DFT-r2SCAN run on Sr₃CaPt₂Cu₂Al₈ [#8] finished: mean interatomic distance between strontium and its 15 nearest neighbouring atoms = 3.468 Å, mean interatomic distance between calcium and its 15 nearest neighbouring atoms = 3.453 Å